compound  symmetry  system  theory  remark  result
o-Hf₀.₅Zr₀.₅O₂ (Pca2₁, polar) with 1.56% of O sites vacant and uncompensated  -  uniform switching through the tetragonal structure, (001) film, ε_biax = +2%, one quasirandom Hf₁₆Zr₁₆O₆₃ cell  r2SCAN meta-GGA  not checked against measurements; the tetragonal structure is no minimum here, so the path may pass by others  energy offset of the reversed-polarization state from the starting state, without dopant migration -0.4 meV per formula unit; spontaneous polarisation along c, taken as half the switched charge 44.5 μC/cm²
beta-Si₃N₄  -  iridium at an interstitial site (Irᵢ), charge -3, atom: Si with 4 N at 1.80 to 1.83 Å and 1 Ir at 2.33 Å, 2.3 Å from the defect  PBEsol ΔSCF on r2SCAN geometries  such values missed their lab check; the frozen core may make Si's shifts 10 to 20% too large  Si 2p core-level shift relative to the perfect crystal -2.43 eV
Au  Fm-3m  Si migration by the vacancy mechanism, on Au's site, paired with a vacancy of Au  PBEsol on r2SCAN geometries  not checked against measurements; too small to resolve in some methods  barrier to long-range 3D migration -0.01 eV
AlN  -  sodium incorporated on the aluminum sublattice (Na_{Al}), charge 0, spin 1, about Cs symmetry, nucleus: Al with 4 N at 1.87 to 1.89 Å, 1.89 Å from the atom with the most spin, mean of 2 alike  DD-PBE0 on HSE06 geometries  the isotropic part lacks core polarization  isotropic component of the aluminum-27 hyperfine interaction -13.8 MHz; ²⁷Al dipolar hyperfine coupling b (A_∥ = a_iso + 2b) 0.47 MHz
octafluorocyclobutane adsorbed on bare Ni(111)  -  adsorbed without dissociation, 1.20/nm²  vdW-DF2  the same calculation in r2SCAN+rVV10 missed its lab check  adsorption energy (negative if bound) -0.32 eV
Br transfer to the surface (TaBr₅* → TaBr₄* + Br*) on the Si-terminated TaSi₂(10-12) slab with a preadsorbed H layer of 13.8 atoms nm⁻²  -  in-plane cell area 1.53 nm²  harmonic transition-state theory on rev-vdW-DF2  this method missed its lab check on clean surfaces' barriers; any barrier to entering the layer is left out; may be too fast, as any rise to the separated fragments isn't counted  log10 of the reactive uptake coefficient at 300 °C, excluding site blocking by the layer -1.9
wurtzite ZnO with zirconium substituted on 4.17% of cation sites and a compensating cation-vacancy concentration of 4.17% of cation sites  -  zero stress, one Zn₄₄Zr₂O₄₈ special quasirandom structure (SQS)  HSE06 hybrid DFT  not checked against measurements  open-circuit LA velocity along c, v_L^D 5.38 km/s
4H-SiC(0001) with 1 ML of OH atop the surface Si atoms  -  band of the C-H stretch of CH3 bonded to N (one mode per cell) at the reacting site after the step O-H* + Hf(NMe2)4 → O-Hf(NMe2)3* + HNMe2, in-plane cell area of 1.0 nm²  r2SCAN+rVV10  an idealized termination; the product may have lower forms  average interatomic distance in the bonds that stretch 1.087 Å; bond-parallel Cartesian force constant k_∥ between the two bonded atoms 30.9 eV/Å²
rutile GeO₂  -  cadmium incorporated on the germanium sublattice (Cd_{Ge}), charge 0, spin 1, about D2h symmetry, nucleus: O with 3 Ge at 1.88 to 1.89 Å, 4.36 Å from the atom with the most spin, mean of 2 alike  HSE06 hybrid DFT  -  smallest-magnitude principal value of the ¹⁷O hyperfine tensor -0.28 MHz; ¹⁷O principal hyperfine coupling constant (middle by magnitude) -0.38 MHz; largest-magnitude principal value of the ¹⁷O hyperfine tensor -11.3 MHz; core-polarisation term of the isotropic ¹⁷O HFCC 2.97 MHz
C  Fd-3m  selenium at a substitutional site (Se_{C}), charge +1, spin 1/2, about Cs symmetry, nucleus: C with 4 C at 1.54 to 1.57 Å, 2.93 Å from the atom with the most spin  PBEsol on HSE06 geometries  -  carbon-13 contact hyperfine coupling 39.3 MHz; ¹³C anisotropic hyperfine parameter b (A∥ = a + 2b) 0.96 MHz; Voronoi spin population of the atom 0.013 electrons
gas-phase dissociative ionization e⁻ + ZrCl3(SMe) → ZrCl3 + SMe⁺ (rearranged) + 2 e⁻  -  -  ωB97M-V//ωB97X-D3(BJ)  not checked against measurements  E_th (thermochemical, 0 K) 11.37 eV
amorphous InGaZnO_x (In/Ga/Zn molar ratio 3/2/1)  -  O atom (bonded to 3 In and 1 Ga at 1.91 to 2.23 Å), melt-quench model no. 4, without defects  r2SCAN with semicore states  such values missed their lab check; a learned potential made the glass; the sign means little, as η is near 1  nuclear quadrupole coupling constant C_Q of ¹⁷O 1.92 MHz
anatase TiO₂:Zn,W (1 Zn and 1 W at Ti sites, 16-formula-unit cell)  -  most stable arrangement identified, unstressed, Pmm2 (No. 25)  DFT (PBEsol)  not checked against measurements  lowest optical phonon frequency at q = 0 (48-atom cell, no non-analytic correction) 53 1/cm; highest long-wavelength optical phonon frequency (48-atom cell, no longitudinal-transverse splitting) 862 1/cm
A-La₂O₃  -  nitrogen at an interstitial site (Nᵢ)  HSE06 hybrid DFT  a lower state may be missing; r2SCAN misplaces the host's 4f levels; a charge may not be stable; the host's gap may be too narrow; this method missed its lab check  (+1/0) donor level above the valence band 2.27 eV; (+1/0) donor level below the conduction band 2.97 eV
Er-doped monoclinic HfO₂ (P21/c) with Er on 6.25% of cation sites and charge-compensating vacancies on 1.56% of O sites  -  +2% biaxial strain relative to the polar phase's (001) plane, lowest-energy orientation for this phase, one Hf₃₀Er₂O₆₃ SQS cell  HSE06 on r2SCAN+rVV10 geometries  not checked against measurements; 4f levels left out  highest occupied level relative to that of the polar Pca2_1 film, aligned at the anions 0.12 eV; conduction-band offset relative to the polar Pca21 film (anion-aligned) 0.49 eV
ZnSe  -  selenium vacancy complexed with hydrogen at an interstitial site (V_{Se}–Hᵢ), minimum-energy configuration at every charge state  r2SCAN meta-GGA  not checked against measurements  (+1/-1) transition level above the valence band 1.59 eV; d(E_T − E_V)/dp, +1/-1 level -61 meV/GPa; pressure coefficient of the (+1/-1) transition level relative to the conduction band, as depth below the CBM 126 meV/GPa
NbSi2  P6222  Y on Si's site  r2SCAN meta-GGA  not checked against measurements  defect formation energy of dissolved Y, chemical potentials fixed by bulk Y and bulk Si 2.86 eV
MgO  -  gallium incorporated on the magnesium sublattice complexed with lithium incorporated on the magnesium sublattice (Ga_{Mg}–Li_{Mg}), charge +1, spin 1/2, about Cs symmetry, nucleus: O with 5 Mg at 2.06 to 2.10 Å and 1 Li at 2.10 Å, 2.98 Å from the atom with the most spin, mean of 2 alike  r2SCAN on HSE06 geometries  HSE06, which gave the structure, may spread the hole too far; in a test radical the isotropic part was over 25% off the all-electron value  ¹⁷O isotropic hyperfine coupling constant -7.40 MHz; ¹⁷O anisotropic hfi parameter (A∥ − a)/2 -10.6 MHz
amorphous Ga-Zn oxide (Ga:Zn = 1:2)  -  O atom (bonded to 2 Ga and 1 Zn; 2.95 Å from the defect) at an O vacancy holding two H (charge +2; as one H on metal and a hydroxyl; the missing O was bonded to 1 Ga and 3 Zn; nearest metals Ga at 1.7 Å, Zn at 2.1 Å, Zn at 2.3 Å, Zn at 2.9 Å and Ga at 3.4 Å)  LAK on r2SCAN geometries  such values missed their lab check; a learned potential made the glass  nuclear quadrupole coupling constant C_Q of ¹⁷O 3.93 MHz
TiSi2  Cmcm  Cr migration by the vacancy mechanism, on Ti's site, paired with a vacancy of Ti, axes a < c < b  RPBE on r2SCAN geometries  not checked against measurements; an upper bound; activation energies built on it missed their lab check  migration barrier E_m (∥ [001]) 4.38 eV; upper limit of the migration energy within the (010) plane 4.84 eV; upper-bound activation energy for migration in three dimensions 5.90 eV; maximum saddle-point energy of the dopant-moving jumps, with the lowest dopant–vacancy pair as zero 3.02 eV
polar orthorhombic HfO₂  Pca2₁  strontium incorporated on the hafnium sublattice complexed with tantalum incorporated on the hafnium sublattice (Sr_{Hf}–Ta_{Hf}), q = 0, S = 1/2, approximately C1 symmetry  DD-PBE0 on HSE06 geometries  this charge is never the stable one; the electron may be partly the host's own  net spin magnetization summed over all Hf sites -0.02 electrons; net spin magnetization summed over all O sites 1.00 electrons; net spin magnetization summed over all Sr sites 0.02 electrons; net spin magnetization summed over all Ta sites 0.00 electrons
GaAs  -  silicon incorporated on the arsenic sublattice complexed with an arsenic vacancy (Si_{As}–V_{As}), charge +2, Cs symmetry, local vibrational mode: the highest of 3, mainly a stretch of Ga-Si  r2SCAN meta-GGA  -  ²⁸Si→³⁰Si isotope shift of the harmonic frequency for the defect's Si atom -11.2 1/cm
Ge  -  tin at a substitutional site complexed with hydrogen at an interstitial site (Sn_{Ge}–Hᵢ), experimental lattice constants, 0 charge state, S = 1/2, approximate C_3v symmetry  DD-PBE0 on HSE06 geometries  this charge is never the stable one; sensitive to the k-mesh  net spin magnetization summed over all Ge sites 0.63 electrons; net spin magnetization summed over all H sites 0.14 electrons; net spin magnetization summed over all Sn sites 0.24 electrons
ZrN  Fm-3m  in tension along [110], other stresses relaxed  r2SCAN meta-GGA  not checked against measurements; approximate; only a few wavevectors were tested  ideal strength (true stress, limited by phonon instability) 43.1 GPa; engineering strain at which the crystal first becomes unstable in tension 20.7 %